Computed values

At the r²SCAN+rVV10 level, rhombohedral TaCr₃K₃Se₈ (No. 166) shows a Cr–Se nearest-neighbor distance of 2.56 Å, a Ta–Se nearest-neighbor distance of 2.61 Å and a K–Se nearest-neighbor distance of 3.22 Å.
According to r²SCAN+rVV10, tetragonal FeCaP (No. 129) has a Fe–P nearest-neighbor distance of 2.46 Å and a Ca–P nearest-neighbor distance of 2.86 Å.
At the r²SCAN+U level, tetragonal SnZrCrO₆ (No. 102) shows a Cr–O nearest-neighbor distance of 1.90 Å, a Sn–O nearest-neighbor distance of 2.04 Å and a Zr–O nearest-neighbor distance of 2.07 Å.
According to r²SCAN, orthorhombic ScSmSe₃ (No. 63) has a Sc–Se nearest-neighbor distance of 2.64 Å and a Sm–Se nearest-neighbor distance of 2.88 Å.
According to r²SCAN+rVV10, Na2PuSnCl8 (P2/m) has a Pu–Cl nearest-neighbor distance of 2.62 Å, a Sn–Cl nearest-neighbor distance of 2.64 Å and a Na–Cl nearest-neighbor distance of 2.71 Å.
At the r²SCAN level, Ba3Ce2UN6 (C2/m) shows a U–N nearest-neighbor distance of 2.28 Å, a Ce–N nearest-neighbor distance of 2.45 Å and a Ba–N nearest-neighbor distance of 2.87 Å.
According to r²SCAN, Li3CaP2 (Immm) has a P–P nearest-neighbor distance of 2.24 Å, a Li–P nearest-neighbor distance of 2.48 Å, a Li–Li nearest-neighbor distance of 2.49 Å and a Li–Ca nearest-neighbor distance of 2.95 Å.
At the r²SCAN level, tetragonal CoFeHfSc (No. 99) shows a Hf–Fe nearest-neighbor distance of 2.67 Å, a Hf–Co nearest-neighbor distance of 2.70 Å and a Sc–Fe nearest-neighbor distance of 2.74 Å.
According to r²SCAN, AcFeCoSi2 (I-4m2) has a Co–Si nearest-neighbor distance of 2.31 Å, a Fe–Si nearest-neighbor distance of 2.31 Å and an Ac–Si nearest-neighbor distance of 3.32 Å.
According to r²SCAN, orthorhombic PZT 60/40 (No. 35) has a Ti–O nearest-neighbor distance of 1.75 Å, a Zr–O nearest-neighbor distance of 1.97 Å and a Pb–O nearest-neighbor distance of 2.48 Å.
According to r²SCAN, hexagonal AlAuCuZr (No. 186) has a Cu–Al nearest-neighbor distance of 2.56 Å, an Au–Al nearest-neighbor distance of 2.65 Å and a Zr–Cu nearest-neighbor distance of 2.83 Å.
At the r²SCAN level, rhombohedral Np₃PaLi₃S₈ (No. 166) shows a Pa–S nearest-neighbor distance of 2.73 Å, a Li–S nearest-neighbor distance of 2.78 Å and a Np–S nearest-neighbor distance of 2.80 Å.
According to r²SCAN, tetragonal Au₄Ag₃Ge (No. 139) has an Ag–Au nearest-neighbor distance of 2.87 Å and an Au–Ge nearest-neighbor distance of 2.87 Å.
At the r²SCAN level, orthorhombic barium monosilicide (No. 62) shows a Si–Si nearest-neighbor distance of 2.49 Å and a Ba–Si nearest-neighbor distance of 3.42 Å.
At the r²SCAN level, triclinic AlPt₇Ni₄ (No. 2) shows a Ni–Ni nearest-neighbor distance of 2.58 Å, a Pt–Al nearest-neighbor distance of 2.59 Å, a Ni–Pt nearest-neighbor distance of 2.61 Å and a Pt–Pt nearest-neighbor distance of 2.62 Å.
At the r²SCAN level, tetragonal GaCoCu₂ (No. 123) shows a Co–Ga nearest-neighbor distance of 2.54 Å and a Cu–Cu nearest-neighbor distance of 2.54 Å.
According to r²SCAN, orthorhombic K₂HI₂O₆Cl (No. 29) has a H–O nearest-neighbor distance of 1.00 Å, an I–O nearest-neighbor distance of 1.80 Å, a K–O nearest-neighbor distance of 2.74 Å and an I–Cl nearest-neighbor distance of 3.04 Å.
At the r²SCAN level, HfZrCSb (P-6m2) shows a Hf–C nearest-neighbor distance of 2.30 Å, a Zr–C nearest-neighbor distance of 2.35 Å, a Hf–Sb nearest-neighbor distance of 2.98 Å and a Zr–Sb nearest-neighbor distance of 3.01 Å.
At the r²SCAN+rVV10 level, monoclinic AgLaSrTe₃ (No. 11) shows an Ag–Te nearest-neighbor distance of 2.86 Å, a La–Te nearest-neighbor distance of 3.16 Å and a Sr–Te nearest-neighbor distance of 3.36 Å.
At the r²SCAN+U+rVV10 level, triclinic Sn₂TiInCl₈ (No. 2) shows a Ti–Cl nearest-neighbor distance of 2.36 Å, a Sn–Cl nearest-neighbor distance of 2.54 Å and an In–Cl nearest-neighbor distance of 3.03 Å.
At the r²SCAN level, monoclinic RuW₃Ta₆ (No. 11) shows a Ta–Ru nearest-neighbor distance of 2.73 Å, a Ta–W nearest-neighbor distance of 2.75 Å and a Ta–Ta nearest-neighbor distance of 2.81 Å.
At the r²SCAN level, tetragonal Ir₄Co₃Fe (No. 139) shows a Co–Ir nearest-neighbor distance of 2.58 Å and a Fe–Ir nearest-neighbor distance of 2.61 Å.
According to r²SCAN, Hf4Rh3Zn (I4/mmm) has a Hf–Rh nearest-neighbor distance of 2.69 Å and a Hf–Zn nearest-neighbor distance of 2.84 Å.
According to r²SCAN+U+rVV10, monoclinic Mn₅AgBr₁₂ (No. 12) has an Ag–Br nearest-neighbor distance of 2.62 Å and a Mn–Br nearest-neighbor distance of 2.64 Å.